Al(CH2CHCH2)I on the mixed aluminum/rhodium-terminated RhAl (110) surface by optB88-vdW//rev-vdW-DF2 (remark: the same calculation in rev-vdW-DF2 missed its lab check) -> formation energy referenced to solid Al and gas-phase CH4, HI and H2 -0.25 eV
bare ruthenium(0001), HfCl4 adsorbed on a full inhibitor layer of HCOOH (bound by HCOOH → CHO2* + ½ H2; 7.6 per nm²), 1.57 nm² cell by r2SCAN+rVV10 -> shortest distance from the molecule's Cl to the surface's Ru 2.39 Å, smallest separation between an Hf atom of the molecule and an O atom of an inhibitor 2.24 Å, z(Hf, precursor) − z(top heavy atom, undisturbed layer) 1.3 Å, Bader net charge of the adsorbate 0.03 e
3C-SiC [F-43m], Li on C's site, charge +3, Li relaxed off the site, like an interstitial beside a vacancy, no free-carrier scattering, 1e20 defects/cm³ by HSE06 (partly with r2SCAN force constants) + T-matrix and Boltzmann transport (remark: the same calculation in r2SCAN missed its lab check on dopants that give free carriers; the defect's scattering is probably a little low; may not be converged in the phonon mesh; from a small supercell, whose images affect the defect strongly) -> lattice thermal conductivity reduction at 300 K 60 %, excess thermal resistivity at 300 K 2.8 m K/kW
densified amorphous SiO2, one He atom by rev-vdW-DF2 on r2SCAN+rVV10 geometries (remark: not checked against measurements; the glass is a bond-switching model) -> E_sol (most stable site, vs. free gas, < 0 if bound, median of 5 cells) -0.04 eV
regular Al-O bond near the interface of amorphous Al2O3 on β-Ga2O3(-201), 1.7 Å into the amorphous Al2O3 from interface 1, total charge 0, reaction: among the atoms of Al-O + H2, a step that breaks Al-O and forms Al-H by r2SCAN + harmonic transition-state theory (remark: one path at one site in one model; a more direct path may be much lower; an end point may not be fully relaxed; only H's modes are counted, with one too many at the saddle; no tunnelling; not checked against measurements) -> ratio of reverse rate constants for H and D, kr(H)/kr(D), at 125 °C 1.8, ratio of reverse rate constants for H and D, kr(H)/kr(D), at 400 °C 1.3
slab model of the antipolar orthorhombic Pbca ZrO2 (210) surface (free-standing, 7 cation layers), indexed on a 10.1 × 5.3 × 5.1 Å cell, bare by PBEsol on r2SCAN+rVV10 geometries (remark: not checked against measurements) -> surface formation energy (mean of both faces) 1.6 J m-2, relative energy with the bulk monoclinic (P21/c) phase set to zero 571.4 meV per cation, energy of the parent bulk crystal relative to the bulk monoclinic (P21/c) phase 41.0 meV per cation, absolute value of the vacuum-level discontinuity across the film 0.13 eV
gaseous Ta(OMe)4, name: tetramethoxotantalum by PBE0-D3(BJ)//ωB97X-D3(BJ) (remark: not checked against measurements) -> IP_vert 6.46 eV, IP_ad 4.46 eV, vertical first electron affinity 0.22 eV, adiabatic electron affinity EA_ad 0.55 eV, vertical detachment energy (VDE) of the anion 0.97 eV
gas-phase ion-pair formation e⁻ + SnMe(OH)3 → Sn(OH)3⁻ + CH3⁺ + e⁻ by r2SCAN-D4//ωB97X-D3(BJ) (remark: not checked against measurements) -> thermochemical reaction threshold ΔE(0 K) 9.91 eV
(OH)_Se defect in isolated 1L 1T-PtSe2 by HSE06 hybrid DFT -> most positive stable charge state 1 e, minimum stable charge state -1 e
aqueous-phase C9H7NO, singlet, protonated at phenolic O; ligand, in any protonation state: 8-hydroxyquinolinate by B3LYP-D4/C-PCM with no outer waters -> highest ν_harm 3600 1/cm
aqueous cleavage of the Si-As bond of Si(OH)3-AsH2 (a cluster model of arsenic-doped silicon) by OH⁻, 3 further explicit waters, etchant at 1 mol/L, associative path by PBE0-D3(BJ)/SMD//B3LYP-D4 (remark: this method missed its lab check; the change with temperature is unreliable) -> log10(k_Eyring/s⁻¹) per bond at 80 °C with 1 mol/L etchant 3.5
baddeleyite-type HfO2, Ru_Hf, net spin 3 μB at charge +1 and 2 μB at charge 0 by HSE06 + one-dimensional multiphonon theory (remark: the host also self-traps holes; depends on where the coupling is taken; such values missed their lab check badly, and real capture can be far faster) -> direct non-radiative multiphonon capture cross-section for holes at 300 K, defect initially in charge state 0 2.2e-19 cm², direct non-radiative multiphonon capture cross-section for holes at 150 K, defect initially in charge state 0 1.2e-19 cm², direct non-radiative multiphonon capture cross-section for holes at 450 K, defect initially in charge state 0 5.3e-19 cm², hole capture coefficient Cp at 300 K by direct multiphonon capture, initial charge state 0 1.4e-12 cm³/s, apparent activation energy Eσ for hole capture at charge 0, from the cross-section near 300 K 0.05 eV